First-principles data

According to DFT-r2SCAN, Mg3WN3 (Cmcm) has a rms displacement at 298 K (Mg, a) of 0.071 Å, a rms displacement at 298 K (Mg, b) of 0.067 Å, a rms displacement at 298 K (Mg, c) of 0.074 Å, a rms displacement at 298 K (W, a) of 0.050 Å, a rms displacement at 298 K (W, b) of 0.060 Å and a rms displacement at 298 K (W, c) of 0.061 Å.
According to DFT-r2SCAN, triclinic Cu$_3$AuS$_2$ (P1) has a rms displacement at 298 K (S, a) of 0.116 Å, a rms displacement at 298 K (S, b) of 0.129 Å and a rms displacement at 298 K (S, c) of 0.101 Å.